First-principles data

Compound & Space group & System & Theory & Result \\
\hline
Ca-Au-Ag compound CaAuAg$_{3}$ & I4mm, tetragonal & - & HSE06 & softest optical mode frequency at q = 0 (negative if unstable) 68.52 cm-1 \\
In$_{3}$GaP$_{2}$Sb$_{2}$ & Pmm2, orthorhombic & - & vdW-DF-C09 & softest optical mode frequency at q = 0 (negative if unstable) 26.50 cm-1 \\
Mg$_{2}$Cd$_{2}$HgSeTe$_{4}$ & Cm, monoclinic & -3% biaxial (010) strain at constant perpendicular cell length & PET-MAD-S 1.6+D3(BJ) (machine-learned potential) & softest optical mode frequency at q = 0 (negative if unstable) 20.28 cm-1 \\
Li3PS4 & P-43m & - & HSE06 & softest optical mode frequency at q = 0 (negative if unstable) 119.3 cm-1 \\
AlPOSe$_{3}$ & P1, triclinic & - & MACE-MPA-0+D3(BJ) (machine-learned potential) & softest optical mode frequency at q = 0 (negative if unstable) 54.99 cm-1 \\
Sc-Mo compound ScMo$_{5}$ & Cmmm, orthorhombic & - & PET-MAD-S 1.6 (machine-learned potential) & softest optical mode frequency at q = 0 (negative if unstable) 154.3 cm-1 \\
RbBe4As3 & P4/mmm & - & GAM & softest optical mode frequency at q = 0 (negative if unstable) -62.87 cm-1 \\
InGa$_{3}$As$_{3}$Sb & P3m1, trigonal & - & PET-MAD-S 1.6 (machine-learned potential) & softest optical mode frequency at q = 0 (negative if unstable) 41.95 cm-1 \\
BaPt2Ni & R-3m & - & HSE06 & softest optical mode frequency at q = 0 (negative if unstable) 27.00 cm-1 \\
Al4GaInP2Sb4 & Cm, No. 8 & - & r2SCAN & softest optical mode frequency at q = 0 (negative if unstable) 55.31 cm-1 \\
ScAl$_{2}$Si$_{2}$ (scandium aluminum silicide) & P$\bar{3}$m1, trigonal & - & LDA & softest optical mode frequency at q = 0 (negative if unstable) 158.1 cm-1 \\
Ga$_{4}$TeS$_{3}$ & P3m1, trigonal & -2.25% biaxial (0001) strain at constant perpendicular cell length & rVV10 & softest optical mode frequency at q = 0 (negative if unstable) 22.10 cm-1 \\
Sc-Au-Al compound ScAu$_{3}$Al$_{2}$ & P4/mmm, tetragonal & - & PBEsol & softest optical mode frequency at q = 0 (negative if unstable) 32.27 cm-1 \\
Zr-Nb compound ZrNb$_{4}$ & C2/m, monoclinic & fixed TiNb$_{4}$ cell & PBEsol & softest optical mode frequency at q = 0 (negative if unstable) 76.52 cm-1 \\
SrGa2O4 & P21 & - & r2SCAN+D3(BJ) & softest optical mode frequency at q = 0 (negative if unstable) 68.20 cm-1; mean clamped-ion dielectric constant 3.181; direction-averaged n(0) 1.783 \\
AlBN$_{2}$ & P3m1, trigonal & +1% biaxial strain parallel to (0001) & PBEsol & softest optical mode frequency at q = 0 (negative if unstable) 301.7 cm-1; Tr(κ$_{L}$)/3 at 300 K 18.89 W/(m K); basal-plane (⊥ c) lattice thermal conductivity at T = 300 K 13.87 W/(m K); c-axis phonon thermal conductivity κ$_{ph}$ at T = 300 K 28.94 W/(m K); Tr(κ$_{L}$)/3 at 300 K with zero isotopic mass variance 19.01 W/(m K) \\